DFT results

CrFeB<sub>2</sub> (Amm2) was studied in MS-B86bl, where its average volume per atom equals 8 Å³ per atom.
Within HSE06, Li4SrBi2 (R-3m) is found to have a calculated energy gap of 1.0 eV.
Within PBEsol, Mn<sub>3</sub>Pb (P6<sub>3</sub>/mmc) is found to have a net magnetization of 1.2 μ_B/atom.
In2SnPb (I-4m2) was studied in HSE06, where its average volume per atom equals 28 Å³ per atom.
In<sub>2</sub>AlP<sub>2</sub>As (P3m1) was studied in WC (remark: doubtful: it includes the strain energy of another functional's geometry), where its E<sub>f</sub> equals -0.3 eV per atom.
Ti<sub>8</sub>Fe<sub>2</sub>ZnCd (I4/mmm) was studied in HSE06, where its calculated energy gap equals 0.0 eV.
Within LDA, Al<sub>3</sub>GaPAsSb<sub>2</sub> (Amm2) is found to have a mixing enthalpy with respect to Amm2 Ga<sub>4</sub>PAsSb<sub>2</sub> and Amm2 Al<sub>4</sub>PAsSb<sub>2</sub> of 7.754 meV per atom.
Li<sub>3</sub>SbS<sub>4</sub> (P-43m) (+0.5% biaxial strain in the (001) plane) was studied in r2SCAN, where its ε(0) equals 7.
LaPt<sub>4</sub>Zn<sub>2</sub> (I4/mmm) was studied in r2SCAN, where its calculated energy gap equals 0.0 eV.
Na<sub>2</sub>ThAu<sub>2</sub>Se<sub>4</sub> (C2/m) was studied in r2SCAN, where its average distance from the Na site to its 11 nearest neighbors equals 3.380 Å.
Na<sub>2</sub>TaSBr<sub>5</sub> (I4mm) was studied in r2SCAN (remark: doubtful), where its effective mass of electrons equals 1.11 m0.
Within r2SCAN, Sr<sub>2</sub>MgCrO<sub>6</sub> (I4/m) (remark: doubtful) is found to have an ε(0) of 47.